Computed values

Calculations on ordered In₀.₄Al₀.₆Sb [I-4m2] with MGGAC yield a reciprocal of the direction-averaged inverse hole effective mass of 0.233 m₀.
With r²SCAN, we obtain for ordered Sr₀.₅Ca₀.₅O₂ [C2/m] (remark: doubtful: it relaxed to a cell whose proportions differ from the given one's by over 8%) a reciprocal of the direction-averaged inverse hole effective mass of 2.590 m₀.